Q: What does LDA give for Mn3SnO [R-3m]?
A: The net magnetic moment is 0.0 μB/atom.